Calculated properties

| formula | symmetry | case | theory | remark | result |
|---|---|---|---|---|---|
| SrCo$_{2}$O$_{3}$ | Cmmm, No. 65 | ε$_{biax}$ = +0.8% in the (010) plane | CHGNet 0.3.0 (machine-learned potential) | doubtful: it relaxed to a cell whose proportions differ from the given one's by over 8% | mean atomic volume 14 Å3/atom |
| PbGa$_{2}$O$_{4}$ | Cc, No. 9 | (001) plane strained biaxially by +1.5%, remaining dimensions unchanged | LDA | - | computed direct gap E$_{g}$,dir 3.455 eV |